Simulation summary

ScSbSe3 (space group No. 15)
functional: DD-RSH-CAM with spin-orbit coupling
calculated excess of the smallest direct bandgap over the fundamental bandgap at the DD-RSH-CAM level: 0.03 eV

KCaBiF6 (space group No. 63)
functional: DD-RSH-CAM with spin-orbit coupling
calculated excess of the smallest direct bandgap over the fundamental bandgap at the DD-RSH-CAM level: 0.00 eV

Sr3MgCdAs2Se2 (space group No. 160)
functional: DD-RSH-CAM with spin-orbit coupling
calculated excess of the smallest direct bandgap over the fundamental bandgap at the DD-RSH-CAM level: 0.03 eV

BaCaH4 (space group No. 129)
functional: DD-RSH-CAM with spin-orbit coupling
calculated excess of the smallest direct bandgap over the fundamental bandgap at the DD-RSH-CAM level: 0.35 eV

Mg3BeTe4 (space group No. 31)
functional: DD-RSH-CAM with spin-orbit coupling
calculated excess of the smallest direct bandgap over the fundamental bandgap at the DD-RSH-CAM level: 0.00 eV

CuBe2AlS4 (space group No. 31)
functional: DD-RSH-CAM with spin-orbit coupling
calculated excess of the smallest direct bandgap over the fundamental bandgap at the DD-RSH-CAM level: 0.25 eV

NaGaO2 (sodium gallate) (space group No. 166)
functional: DD-RSH-CAM with spin-orbit coupling
calculated excess of the smallest direct bandgap over the fundamental bandgap at the DD-RSH-CAM level: 0.24 eV

GaAl2N3 (space group No. 156)
functional: DD-RSH-CAM with spin-orbit coupling
calculated excess of the smallest direct bandgap over the fundamental bandgap at the DD-RSH-CAM level: 0.00 eV

Y2Te3 (yttrium sesquitelluride) (space group No. 166)
functional: DD-RSH-CAM with spin-orbit coupling
calculated excess of the smallest direct bandgap over the fundamental bandgap at the DD-RSH-CAM level: 0.83 eV

Mg5Ta4O15 (space group No. 143)
functional: DD-RSH-CAM with spin-orbit coupling
calculated excess of the smallest direct bandgap over the fundamental bandgap at the DD-RSH-CAM level: 0.07 eV

BiAl(BO3)2 (space group No. 148)
functional: DD-RSH-CAM with spin-orbit coupling
calculated excess of the smallest direct bandgap over the fundamental bandgap at the DD-RSH-CAM level: 0.16 eV

WTeS (space group No. 58)
functional: DD-RSH-CAM with spin-orbit coupling
calculated excess of the smallest direct bandgap over the fundamental bandgap at the DD-RSH-CAM level: 0.17 eV

CsAgHfSe2S (space group P21/m)
functional: DD-RSH-CAM with spin-orbit coupling
calculated excess of the smallest direct bandgap over the fundamental bandgap at the DD-RSH-CAM level: 0.05 eV

Ba9Hg2Te9 (space group I4/mmm)
functional: DD-RSH-CAM with spin-orbit coupling
calculated excess of the smallest direct bandgap over the fundamental bandgap at the DD-RSH-CAM level: 0.26 eV

Ta2IrPtGaGe (space group No. 160)
functional: DD-RSH-CAM with spin-orbit coupling
calculated excess of the smallest direct bandgap over the fundamental bandgap at the DD-RSH-CAM level: 0.06 eV

In5Ga2N7 (space group No. 4)
functional: DD-RSH-CAM with spin-orbit coupling
calculated excess of the smallest direct bandgap over the fundamental bandgap at the DD-RSH-CAM level: 0.00 eV